Cd3SeTe2 (space group #119) was studied in PBE0@PBE (remark: doubtful: the k-mesh, or the interpolation on it, may be too coarse), where its theoretical smallest direct gap equals 1.995 eV.

Within r²SCAN, ordered HfS1.75Se0.25 (space group #160) is found to have a theoretical band gap of 0.83 eV.

niobium monoarsenide (NbAs) (space group #109) ((001)-plane biaxial strain: -1.2%) was studied in GGA-PBEsol, where its energy relative to the unstrained cell equals 4.276 meV/atom and its mean in-plane stress, positive in tension equals -3.571 GPa.

Within PET-MAD-S 1.6 (machine-learned potential), ordered TiSi0.5Ge0.5 (space group #47) is found to have a formation energy of -0.51 eV per atom.

Within PBE+U, the sodium iron oxide NaFe5O8 (space group #166) is found to have a net magnetic moment of 0.36 μB per atom.

ordered In2Sn0.5Si0.5O5 (space group #38) was studied in r²SCAN, where its volume equals 13.2 Å³ per atom.

Within GGA-PBEsol, SnGeSb2Te5 (space group #8) ((010)-plane biaxial strain: -1%) is found to have a longest distance from Te to its first shell of neighbours of 3.245 Å and a strain normal to the (010) plane of 0.048 %.

Sr3CrTaO7 (space group I4mm) was studied in PBE+U, where its lattice constant a equals 3.993 Å and its lattice constant c equals 20.94 Å.

Within GGA-PBE, lithium hexafluoroarsenate(V) (LiAsF6) (space group #148) is found to have a mean electron effective mass of 1.23 electron masses.

Within PET-OMAD-S+D3(BJ) (machine-learned potential), ordered AlSe0.75S0.25 (space group #156) (+3% (0001) biaxial strain, out-of-plane dimension fixed) is found to have an energy relative to the unstrained cell of 14.92 meV/atom and a mean in-plane stress, positive in tension of 3.302 GPa.

Ruddlesden-Popper Sr2HfO4 (space group I4/mmm) (at 4 GPa) was studied in GGA-PBE (remark: without LO-TO splitting), where its highest zone-center phonon frequency equals 629 cm⁻¹.

A 2D form of zinc aluminate (ZnAl2O4) was studied in GGA-PBE, where its ionization potential equals 4.84 eV.